1. rhombohedral Sb2Te3 (R-3m): HSE06 calculated direct band gap 0.43 eV, calculated fundamental gap including spin–orbit effects 0.00 eV; vs measured: band gap = 0.3 eV (tetradymite, 298 K)
2. ordered Ta$_{0.25}$Nb$_{1.75}$O$_{5}$ (Immm): HSE06 calculated direct band gap 3.20 eV